[PBEsol] tetragonal (P42/nmc) Hf0.5Zr0.5O2:Zn with Zn at a cation-site fraction of 3.12% and compensating V_O at an O-site fraction of 1.56%, polar-phase (001) in-plane lattice, ε_∥ = -2%, this phase in its lowest-energy epitaxial orientation, single quasirandom Zr16Hf15ZnO63 supercell (remark: the same calculation in r2SCAN+rVV10 missed its lab check): energy difference from the polar Pca2_1 film, E − E_film(Pca2_1) = 24.6 meV per formula unit
[HSE06 at r2SCAN's lattice] monoclinic hafnium oxide (space group P2_1/c), tantalum–hydrogen defect pair (Ta(Hf)–H(i)), charge -1, C1 symmetry, local vibrational mode: the highest of 3, mainly a stretch of Ta-H: harmonic frequency = 1762 cm^-1
[r2SCAN] hexagonal lanthanum oxide, tin incorporated on the lanthanum sublattice, total magnetic moment 0 μB for q = -1 and 1 μB for q = -2, metastable configuration at q = -1 (remark: one charge is never the lowest (negative U); one charge would lose its carrier to a band; the host itself traps this carrier about as well; this method missed its lab check): double acceptor level (-1/-2) above E_v = 4.25 eV, double acceptor level (-1/-2) below E_c = -0.02 eV
[rev-vdW-DF2] clean wurtzite ZnO(10-10), ordered monolayer of the thiol C7H8S (R-SH → RS* + H*, R = benzyl, H* on a surface anion), surface density 2.39 molecules per nm², 2 in each cell (remark: not checked against measurements): monolayer formation energy per molecule from the uncoated substrate and the vapor (negative values favorable) = -2.42 eV, monolayer formation energy per unit area from the uncoated surface and the gas (negative if favourable) = -5.8 eV/nm²
[ωB97X-D3(BJ)] product complex (PC) for the abstraction CrO2Cl2(g) + SiH3(g) → CrO2Cl(g) + SiH3Cl(g), doublet state: S − S(separated reactants) at 298 K and 1 bar = -132.6 J/(mol K), Hirshfeld group charge Q of the atoms originating from the first reactant = -0.24 e, total spin population on the atoms of the first reactant = 0.99
[HSE06-D3(BJ)//r2SCAN+rVV10] (110)-oriented silicon in which every top surface atom carries one H atom, etch step (*Si)(*SiH)SiF2 + F2(g) → (*Si)SiF3 + *SiHF (F2 breaking the Si-Si chain bond; once the site has reacted with 1 HF), cell area 1.25 nm² (remark: not checked against measurements; the molecule's second half may instead land elsewhere or escape): ΔE_rxn from isolated reactants to product = -7.34 eV
[r2SCAN+rVV10] Ge(111), with one H on each top Ge atom, after adsorbing 21.7 O per nm², reaction H2O(g) → O(surface) + H2(g), 1.25 nm² cell (remark: this method missed its lab check on metals; a rebuilt layer, which a real surface needn't reach): average ΔE of reaction over the coverage range from zero to the present coverage = -0.16 eV
[PBE0-D3(BJ)/SMD//B3LYP-D4] the aqueous oxidation of the Si-C bond of Si(OH)F2-CH2SiH3 (a cluster model of SiC or SiCO) by H2SO5, 3 further explicit waters, etchant at 1 mol/L, its parts already together, multistep oxidation (remark: this method missed its lab check; the change with temperature is unreliable): lg(k/s⁻¹) per bond from Eyring theory at 80 °C and c(preassociated etchant) = 1 mol/L = -6.1, lg(k/s⁻¹) per bond from Eyring theory at 130 °C and c(preassociated etchant) = 1 mol/L = -4.8
[r2SCAN] wurtzite GaN (space group P63mc), Al on Ga's site next to B on Ga's site, charge +1, Cs symmetry, atom: the defect's B, with 3 N as neighbours (remark: further local modes may be missing): highest single-atom vibrational wavenumber with all other atoms frozen = 799 cm^-1, middle principal Einstein frequency of the atom with the rest of the lattice held fixed = 786 cm^-1, lowest principal Einstein frequency of the atom with the rest of the lattice held fixed = 605 cm^-1
[r2SCAN] amorphous In-Ga-Zn oxide (In:Ga:Zn = 2:1:2), In atom (bonded to 6 O; 2.67 Å from the defect) at interstitial H (charge +1; as a hydroxyl; nearest metals In at 2.6 Å, Zn at 2.7 Å, In at 2.7 Å, Ga at 2.7 Å and In at 3.0 Å) (remark: such values missed their lab check, which had only other elements; a learned potential made the glass): ¹¹⁵In quadrupole coupling C_Q (eQV_zz/h) = -100 MHz, asymmetry parameter η of the electric field gradient tensor = 0.47
[HSE06 on r2SCAN geometries] amorphous In-Zn-O with In:Zn = 1:5, Zn atom (bonded to 4 O; 3.86 Å from the defect) at interstitial H (charge -1; as a hydroxyl; nearest metals Zn at 2.4 Å, Zn at 2.4 Å, Zn at 2.5 Å, Zn at 2.6 Å and Zn at 2.6 Å) (remark: such values missed their lab check; a learned potential made the glass; it may ionize in a larger cell; metals trap two of the electrons, and in HSE06 such forms are almost never as stable as charge +1; includes a lasting rearrangement of the glass): C_Q(⁶⁷Zn) = -16.7 MHz
[RPBE//rev-vdW-DF2] ZrHCl3 adsorbed on Al-terminated D023-ZrAl3(110) (remark: the same calculation in rev-vdW-DF2 missed its lab check): formation energy w.r.t. Zr(s) + HCl(g) + H2(g) = -5.40 eV